Calculated properties

r2SCAN+rVV10 gives Cs2Rb2Te3S3 (P1) a formation energy of -0.97 eV per atom.
r2SCAN gives Cs2CuVTe3S (P-1) a shear modulus G of 6 GPa and a Young's modulus of elasticity of 17 GPa.
r2SCAN predicts that Sr2(O2)F2 (C2/m, no. 12) has a Fröhlich polaron coupling constant αe of conduction-band electrons of 5.04, a Fröhlich polaron binding energy for electrons of 259.3 meV, a hole Fröhlich coupling constant α of 8.53, an average energy of the polar LO modes of 48 meV, an electronic dielectric constant used for the polaron calculation of 2.54 and an ε_static (polaron model input) of 7.2.
r2SCAN gives Ag3Sn4SiP6 (I-42m, no. 121) a K0 of 64 GPa.